Simulation summary

PBEsol run on Ca4Zn2N2BiSb (No. 123), +1.5% shear strain between [001] and [110] finished: average DOS within approximately ±0.2 eV of the Fermi level = 0.101 states/eV per atom, energy relative to the unstrained structure = 0.832 meV atom⁻¹, shear component of the stress tensor = 0.891 GPa
HSE06 run on Zr2CoNi3Ge3 (Amm2), +2% biaxial strain in the (001) plane, other dimensions held finished: average DOS within approximately ±0.2 eV of the Fermi level = 0.437 states/eV per atom, energy relative to the unstrained structure = 14.26 meV atom⁻¹, average in-plane stress (σxx + σyy)/2 (tensile > 0) = 7.741 GPa
LDA run on GaRhCr3V3 (No. 146), on the lattice of V3Mo3RhGa finished: average DOS within approximately ±0.2 eV of the Fermi level = 1.256 states/eV per atom, spin polarisation in the vicinity of the Fermi level = 1.77 %, highest spin moment of any atom = 1.234 μB
rev-vdW-DF2 run on 1T-tantalum disulfide, -1.5% uniaxial strain along [11-20] finished: average DOS within approximately ±0.2 eV of the Fermi level = 0.475 states/eV per atom, mean Fermi speed = 5.487 10⁵ m/s, energy relative to the unstrained structure = 2.296 meV atom⁻¹, σ_uniaxial (tensile > 0) = -2.562 GPa
r2SCAN run on In6AuNiCoPd (No. 6), +3% biaxial strain in the (001) plane finished: average DOS within approximately ±0.2 eV of the Fermi level = 0.332 states/eV per atom, average in-plane stress (σxx + σyy)/2 (tensile > 0) = 4.756 GPa
MS1 run on Hf5Te4 (I4/m), +1.5% shear strain between [001] and [100] finished: average DOS within approximately ±0.2 eV of the Fermi level = 0.537 states/eV per atom
LDA run on AlCoIrMn (No. 129) finished: average DOS within approximately ±0.2 eV of the Fermi level = 0.675 states/eV per atom, spin polarisation in the vicinity of the Fermi level = 87.36 %, highest spin moment of any atom = 2.856 μB
PBEsol+SOC run on Sn2VS3Te3 (P3m1) finished: average DOS within approximately ±0.2 eV of the Fermi level = 0.605 states/eV per atom, highest spin moment of any atom = 1.511 μB, maximum magnitude of the site-projected orbital moment = 0.029 μB
HSE06 run on MoSnTe4 (No. 8) finished: average DOS within approximately ±0.2 eV of the Fermi level = 0.389 states/eV per atom
PBEsol run on MoAl2 (P6422) finished: average DOS within approximately ±0.2 eV of the Fermi level = 0.761 states/eV per atom
TM run on CoPt2Ni3 (Pmmm), at 4 GPa finished: average DOS within approximately ±0.2 eV of the Fermi level = 1.137 states/eV per atom, spin polarisation in the vicinity of the Fermi level = -61.90 %, highest spin moment of any atom = 1.880 μB
TM run on Sn4Pt (No. 68) finished: average DOS within approximately ±0.2 eV of the Fermi level = 0.316 states/eV per atom
MS-B86bl run on Cu3SbTe4 (I-42m), +3% biaxial strain in the (001) plane finished: average DOS within approximately ±0.2 eV of the Fermi level = 0.343 states/eV per atom
PBEsol+SOC run on Al3Mn2Ru (No. 123) finished: average DOS within approximately ±0.2 eV of the Fermi level = 0.749 states/eV per atom, highest spin moment of any atom = 2.059 μB, maximum magnitude of the site-projected orbital moment = 0.044 μB
optB88-vdW run on BiCo2SbO6 (No. 148), no spin finished: average DOS within approximately ±0.2 eV of the Fermi level = 0.611 states/eV per atom
r2SCAN run on La2P (I4/mmm), -0.75% biaxial strain in the (001) plane finished: average DOS within approximately ±0.2 eV of the Fermi level = 1.175 states/eV per atom, energy relative to the unstrained structure = 1.276 meV atom⁻¹, average in-plane stress (σxx + σyy)/2 (tensile > 0) = -0.939 GPa
HSE06 run on NbTa3Zr2N2 (No. 99), +1.6% biaxial strain in the (001) plane finished: average DOS within approximately ±0.2 eV of the Fermi level = 0.472 states/eV per atom
LDA run on PbMgBa6O2 (No. 225), -1% biaxial strain in the (001) plane finished: average DOS within approximately ±0.2 eV of the Fermi level = 0.950 states/eV per atom, energy relative to the unstrained structure = 1.276 meV atom⁻¹, average in-plane stress (σxx + σyy)/2 (tensile > 0) = -0.705 GPa
r2SCAN+rVV10 run on RuMn5 (No. 189) finished: average DOS within approximately ±0.2 eV of the Fermi level = 1.197 states/eV per atom
PBEsol run on Ir7Ta (No. 225) finished: average DOS within approximately ±0.2 eV of the Fermi level = 0.790 states/eV per atom
r2SCAN run on AlNdSi2 (No. 164) finished: average DOS within approximately ±0.2 eV of the Fermi level = 0.755 states/eV per atom, spin polarisation in the vicinity of the Fermi level = 61.58 %, highest spin moment of any atom = 3.194 μB
r2SCAN run on HgMnSeTe (P3m1), on the lattice of HgZnSeTe finished: average DOS within approximately ±0.2 eV of the Fermi level = 0.034 states/eV per atom, spin polarisation in the vicinity of the Fermi level = 54.05 %, highest spin moment of any atom = 4.463 μB
LDA run on ZnSc3O (No. 63) finished: average DOS within approximately ±0.2 eV of the Fermi level = 0.625 states/eV per atom
PBEsol run on VTl2F4 (I4/mmm) finished: average DOS within approximately ±0.2 eV of the Fermi level = 0.495 states/eV per atom, spin polarisation in the vicinity of the Fermi level = 73.81 %, highest spin moment of any atom = 1.933 μB
PBEsol run on NiZrSi3 (No. 65) finished: average DOS within approximately ±0.2 eV of the Fermi level = 0.203 states/eV per atom, G_Hill = 96.94 GPa, VRH-averaged elastic modulus E = 241.6 GPa, Poisson's ratio (Voigt–Reuss–Hill average) = 0.246, polycrystalline P-wave velocity = 7.391 km s⁻¹, S-wave velocity of the polycrystalline material = 4.289 km s⁻¹
LDA run on BiCo2MgO6 (No. 146), at 16 GPa finished: average DOS within approximately ±0.2 eV of the Fermi level = 0.373 states/eV per atom
r2SCAN run on Ti3HfSi2Ge2 (No. 6) finished: average DOS within approximately ±0.2 eV of the Fermi level = 0.279 states/eV per atom
MGGAC run on In3Co3Pd2 (No. 189), on the lattice of Pd2Au3In3 (remark: doubtful) finished: average DOS within approximately ±0.2 eV of the Fermi level = 0.338 states/eV per atom
r2SCAN-L run on PbGaMo4C2 (No. 187) finished: average DOS within approximately ±0.2 eV of the Fermi level = 0.636 states/eV per atom
HSE06 run on Ni2Cu2Co (No. 107) finished: average DOS within approximately ±0.2 eV of the Fermi level = 0.386 states/eV per atom, spin polarisation in the vicinity of the Fermi level = -43.57 %, highest spin moment of any atom = 2.154 μB
BEEF-vdW run on Ga2CuTi (No. 63) finished: average DOS within approximately ±0.2 eV of the Fermi level = 0.691 states/eV per atom
r2SCAN run on HfTa2SiC4 (P3m1) finished: average DOS within approximately ±0.2 eV of the Fermi level = 0.501 states/eV per atom, G_Hill = 72.50 GPa, VRH-averaged elastic modulus E = 193.1 GPa, elastic stiffness constant C11 = 316.2 GPa, elastic stiffness constant C12 = 127.6 GPa, elastic stiffness constant C13 = 141.7 GPa